Calculated properties

DFT-HSE06 run on MgCaSrPAs in #36 finished: formation energy = -1.21 eV atom⁻¹
DFT-HSE06 run on CuCsC2 in #123 finished: formation energy = 0.23 eV atom⁻¹
DFT-r2SCAN run on Pb4MgS4Se in #12 finished: formation energy = -0.85 eV atom⁻¹
DFT-PBEsol run on AlGa4P2Sb3 in #8 finished: formation energy = -0.22 eV atom⁻¹
DFT-HSE06 run on HgCd5Se3Te3 in #156 (remark: doubtful: it includes the strain energy of another functional's geometry) finished: formation energy = -0.59 eV atom⁻¹
GAM run on Rh3Ti in #221 finished: formation energy = -0.55 eV atom⁻¹
DFT-PBEsol run on ZnAgVO4 in I-4 finished: formation energy = -1.64 eV atom⁻¹
PET-OMat-S (machine-learned potential) run on Ag3CoC6As6 in #162 finished: formation energy = 1.31 eV atom⁻¹